otherwise H-covered Si(001)-2×1, reaction GeH2* → Ge* + H2(g) (elimination from an adsorbed fragment; the group's H leaves with one of its own H atoms) bridging neighbouring atoms of two dimers in one row (Si and Si), 2.36 nm² cell
functional: transition-state theory on rev-vdW-DF2//r2SCAN+rVV10
remark: not checked against measurements
log10 of the rate constant of crossing the barrier in s⁻¹ (400 °C): 3.1
log10 of the rate constant of crossing the barrier in s⁻¹ (600 °C): 5.6
log10 of the rate constant of crossing the barrier in s⁻¹ (800 °C): 7.2
log10 of the rate constant of crossing the barrier in s⁻¹ (1000 °C): 8.2

β-Si3N4(0001) with 6.0 NH2 and 6.0 NH per nm², etch step (*N)2GeF2 + HF(g) + H2O(g) → (*N)GeF3···*NH + H2O(g) (HF adding across the Ge-N back bond, with H2O as the proton's relay; once the site has reacted with 1 HF; Ge in place of the reacting Si atom; the site also has a dative bond to *NH2), 1.50 nm² cell
functional: transition-state theory on RPBE//r2SCAN+rVV10
remark: r2SCAN+rVV10 missed its lab check on barriers; a lower adsorbed state, with the proton already passed, may exist
log10 of the rate constant of crossing the barrier in s⁻¹ (from the adsorbed state, 25 °C): -6.1
log10 of the rate constant of crossing the barrier in s⁻¹ (from the adsorbed state, 250 °C): 1.2
log10 of the rate constant of crossing the barrier in s⁻¹ (from the adsorbed state, 600 °C): 5.1

(001)-(2×1) surface of Si, clean away from the reaction site, reaction CH3* + H* → CH4(g) (recombinative desorption) at the two atoms of one dimer (Si-CH3 and Ge-H), surface cell area 2.36 nm²
functional: transition-state theory on rev-vdW-DF2//r2SCAN+rVV10
remark: r2SCAN+rVV10 missed its lab check on barriers; a higher saddle may lie on the way; other bonds change too; the surface rearranged as it relaxed
log10 of the rate constant of crossing the barrier in s⁻¹ (400 °C): -1.9
log10 of the rate constant of crossing the barrier in s⁻¹ (600 °C): 1.7
log10 of the rate constant of crossing the barrier in s⁻¹ (800 °C): 3.9
log10 of the rate constant of crossing the barrier in s⁻¹ (1000 °C): 5.5

α-cristobalite SiO2(101) with 4.9 single Si-OH groups per nm², reaction O-SiMe3* + InMe3 → O-InMe2* + SiMe4 (inhibitor's displacement; following O-H* + SiMe3(NMe2) → O-SiMe3* + HNMe2; the grafted Si is bonded to one O of the surface), surface cell area 1.63 nm²
functional: transition-state theory on HSE06-D3(BJ)//r2SCAN+rVV10
remark: not checked against measurements
log10 of the rate constant of crossing the barrier in s⁻¹ (from the adsorbed state, 100 °C): -18.3
log10 of the rate constant of crossing the barrier in s⁻¹ (from the adsorbed state, 200 °C): -11.8
log10 of the rate constant of crossing the barrier in s⁻¹ (from the adsorbed state, 300 °C): -7.5
log10 of the rate constant of crossing the barrier in s⁻¹ (from the adsorbed state, 400 °C): -4.5

otherwise H-terminated GaN(0001), reaction GaH(g) + NH2* → NH(GaH2)* (insertion in a surface bond) at a surface Ga atom, H on 3 of every 4 surface atoms, including a neighbouring Ga, 1.05 nm² slab cell
functional: transition-state theory on r2SCAN+rVV10
remark: not checked against measurements; the surface rearranged as it relaxed
log10 of the rate constant of crossing the barrier in s⁻¹ (from the adsorbed state, 700 °C): 0.4
log10 of the rate constant of crossing the barrier in s⁻¹ (from the adsorbed state, 900 °C): 2.6
log10 of the rate constant of crossing the barrier in s⁻¹ (from the adsorbed state, 1100 °C): 4.2

Si(001)-(2×1), otherwise clean, 1 subsurface C atom under the site, reaction Cl* + H* → HCl(g) (recombinative desorption) at neighbouring atoms of two dimers in one row (Si-Cl and Si-H), surface cell area 2.36 nm²
functional: transition-state theory on HSE06-D3(BJ)//r2SCAN+rVV10
remark: r2SCAN+rVV10 missed its lab check on barriers; a bare dimer is flat rather than buckled in some state; a state with two lone dangling bonds may have a lower, spin-polarized form; the products lie above the transition state
log10 of the rate constant of crossing the barrier in s⁻¹ (400 °C): -6.8
log10 of the rate constant of crossing the barrier in s⁻¹ (600 °C): -2.2
log10 of the rate constant of crossing the barrier in s⁻¹ (800 °C): 0.8
log10 of the rate constant of crossing the barrier in s⁻¹ (1000 °C): 2.8

Nb(110) with 3.3 F per nm² on its terrace, etch step *NbOF + *F → NbOF2(g) (the Nb is an adatom, and takes F from the terrace), 1.23 nm² cell
functional: transition-state theory on RPBE//r2SCAN+rVV10
remark: not checked against measurements; a higher saddle may lie on the way; its electronic state is in doubt; the products lie above the transition state
log10 of the rate constant of crossing the barrier in s⁻¹ (25 °C): 6.9
log10 of the rate constant of crossing the barrier in s⁻¹ (250 °C): 9.7
log10 of the rate constant of crossing the barrier in s⁻¹ (600 °C): 11.1

amorphous Si2N2O surface with 1.7 NH2/nm², 3.4 OH/nm² and 3.4 NH/nm², etch step (*NH)2(*O)SiF + HF(g) + NH3(g) → (*NH)(*O)SiF2 + *NH2 + NH3(g) (HF breaking the Si-N back bond, with NH3 as the proton's relay), initial-state bond distances at the Si site: 1.59 Å to F, 1.64 Å to O, 1.69 and 1.71 Å to N, with the 1.71 Å bond breaking, surface cell of 1.18 nm²
functional: transition-state theory on r2SCAN+rVV10
remark: this method missed its lab check on barriers; its edge-sharing tetrahedra may be unusually reactive; one patch of a glass that a learned potential made; one site of one small amorphous model; the surface is metastable, as it has a lower form
log10 of the rate constant of crossing the barrier in s⁻¹ (from the adsorbed state, 25 °C): 5.5
log10 of the rate constant of crossing the barrier in s⁻¹ (from the adsorbed state, 250 °C): 8.0
log10 of the rate constant of crossing the barrier in s⁻¹ (from the adsorbed state, 600 °C): 9.3

hydroxylated α-Al2O3(0001), with 15.3 bridging OH per nm², reaction O-AlMe(OiPr)* → O-AlHMe* + Me2C=O (β-hydride elimination; following O-H* + AlMe2(OiPr) → O-AlMe(OiPr)* + CH4; the grafted Al is bonded to one O and one OH of the surface), 1.37 nm² cell
functional: transition-state theory on rev-vdW-DF2//r2SCAN+rVV10
remark: not checked against measurements; a lower path may exist; the products lie above the transition state
log10 of the rate constant of crossing the barrier in s⁻¹ (100 °C): -14.7
log10 of the rate constant of crossing the barrier in s⁻¹ (200 °C): -8.7
log10 of the rate constant of crossing the barrier in s⁻¹ (300 °C): -4.8
log10 of the rate constant of crossing the barrier in s⁻¹ (400 °C): -2.0

fluorine-terminated m-HfO2(-111) with a F surface density of 18.3 nm⁻², ligand transfer F* + AlH(CH3)2 → H* + AlF(CH3)2, which hands H to a top Hf atom (originally bonded to 5 F and 3 O), surface unit cell of 1.31 nm²
functional: transition-state theory on ωB97M-V//r2SCAN+rVV10
remark: r2SCAN+rVV10 missed its lab check on barriers; a lower path may exist; other bonds change too; the products lie above the transition state; the starting site has a lower form; the surface is metastable, as it has a lower form
log10 of the rate constant of crossing the barrier in s⁻¹ (from the adsorbed state, 150 °C): 0.2
log10 of the rate constant of crossing the barrier in s⁻¹ (from the adsorbed state, 250 °C): 2.6
log10 of the rate constant of crossing the barrier in s⁻¹ (from the adsorbed state, 350 °C): 4.2

clean AlN(10-10) surface, reaction In (adatom) + Al (top layer) → In (top layer) + Al (adatom) (an adatom's exchange into the top layer), surface cell area 1.23 nm²
functional: transition-state theory on r2SCAN+rVV10
remark: not checked against measurements
log10 of the rate constant of crossing the barrier in s⁻¹ (1100 °C): 2.2
log10 of the rate constant of crossing the barrier in s⁻¹ (1350 °C): 3.9
log10 of the rate constant of crossing the barrier in s⁻¹ (1600 °C): 5.1

otherwise H-covered Ge(110), reaction GeH3C4H9(g) → GeH2C4H9* + H* (dissociative adsorption) at two bonded surface atoms (bare Ge and bare Ge), 1.36 nm² cell
functional: transition-state theory on rev-vdW-DF2//r2SCAN+rVV10
remark: r2SCAN+rVV10 missed its lab check on barriers
log10 of the rate constant of crossing the barrier in s⁻¹ (from the adsorbed state, 300 °C): 6.0
log10 of the rate constant of crossing the barrier in s⁻¹ (from the adsorbed state, 400 °C): 7.0
log10 of the rate constant of crossing the barrier in s⁻¹ (from the adsorbed state, 500 °C): 7.7

hydrogen-terminated GaN(0001) surface, reaction H* + H* → H2(g) (recombinative desorption) at two neighbouring top atoms (Al-H and Ga-H), H on 3 of every 4 surface atoms, 1.05 nm² slab cell
functional: transition-state theory on HSE06-D3(BJ)//r2SCAN+rVV10
remark: r2SCAN+rVV10 missed its lab check on barriers; the products lie above the transition state
log10 of the rate constant of crossing the barrier in s⁻¹ (700 °C): 2.9
log10 of the rate constant of crossing the barrier in s⁻¹ (900 °C): 4.7
log10 of the rate constant of crossing the barrier in s⁻¹ (1100 °C): 6.1